At the r2SCAN+rVV10 level, C$_2$H$_8$NBr (#11) shows a nearest neighbours (H–N) of 1.03 Å, a nearest neighbours (C–H) of 1.09 Å and a nearest neighbours (H–Br) of 2.31 Å.

At the DFT-r2SCAN level, Eu$_3$Cu$_8$Sn$_4$ (#186) shows a nearest neighbours (Cu–Cu) of 2.48 Å, a nearest neighbours (Cu–Sn) of 2.66 Å and a nearest neighbours (Eu–Cu) of 3.20 Å.

According to r2SCAN+rVV10, Fr$_2$NaLuCl$_6$ (#225) has a nearest neighbours (Lu–Cl) of 2.57 Å, a nearest neighbours (Na–Cl) of 2.73 Å and a nearest neighbours (Fr–Cl) of 3.75 Å.

According to DFT-r2SCAN, Li3ScF6 (P-3c1) has a nearest neighbours (Li–F) of 1.91 Å and a nearest neighbours (Sc–F) of 2.01 Å.

According to DFT-r2SCAN, Sc$_2$RuGe (#123) has a nearest neighbours (Sc–Ru) of 2.79 Å and a nearest neighbours (Sc–Ge) of 2.88 Å.

According to DFT-r2SCAN, RaCo$_2$P$_2$ (#139) has a nearest neighbours (Co–P) of 2.20 Å and a nearest neighbours (Ra–P) of 3.42 Å.

At the DFT-r2SCAN level, YCoP (#194) shows a nearest neighbours (Co–P) of 2.19 Å and a nearest neighbours (Y–Co) of 2.99 Å.

At the r2SCAN+U level, ThCu$_{3}$Cs$_{2}$F$_{12}$ (C2, monoclinic) shows a nearest neighbours (Cu–F) of 1.90 Å, a nearest neighbours (Th–F) of 2.25 Å and a nearest neighbours (Cs–F) of 3.14 Å.